Calculated properties

a shorted capacitor of wurtzite Ga0.67Sc0.33N (0001) between Ni-ended NiAl(001) electrodes, 8 cation planes thick, ordered alloy with zigzag chains of the rarer cation, CsCl-type NiAl strained to fit the film, abrupt single-domain model, at the interface that the polarization points toward; r²SCAN+rVV10 (remark: not checked against measurements); 2D density of N(film)···Ni(electrode) close contacts 2.3 per nm²; d_min(N_film–Ni_electrode) 2.21 Å; mean contact distance d(N_film–Ni_electrode) 2.21 Å; 2D density of Ga(film)···Ni(electrode) close contacts 21.1 per nm²; d_min(Ga_film–Ni_electrode) 2.41 Å; mean contact distance d(Ga_film–Ni_electrode) 2.60 Å